Calculated properties

Calculations on interstitial Cl in amorphous InGaZnO4 of low density (5.24 g/cm³) (Fermi level at the conduction band minimum, against ½Cl2) with HISS (remark: a learned potential made the glass; not checked against measurements) yield a σ of the defect formation energy E^f over all sampled sites for q = -1 of 0.28 eV.
With r2SCAN meta-GGA, we obtain for a Sc_Si center in alpha-quartz SiO2 [P3221, No. 154] (net spin 1 μB at charge 0 and 0 μB at charge -1) (remark: this method missed its lab check) an acceptor ionization energy (0/-) of 0.86 eV and a (0/-) CTL below the CBM of 5.74 eV.